Calculated properties

DFT (LDA) run on trigonal Ti3Pd4In2 (space group P-3m1), (0001) surface, 8.5 Å thick (remark: doubtful: it includes the strain energy of another functional's geometry) finished: surface energy per unit area = 1.96 J/m2
optPBE-vdW run on SrZn, thin film exposing the (001) face, with a thickness of about 12 Å finished: electron work function = 2.95 eV
DFT-PBEsol run on tetragonal Mg2La3Ag (space group P4/mmm), Au atom occupying an Ag lattice site (Au(Ag)), sublattice concentration 1/4 finished: energy of substitution = -1.06 eV
DFT-HSE06 run on cubic YFe4P12 (space group Im-3) finished: polycrystalline Poisson's ratio ν (Hill average) = 0.203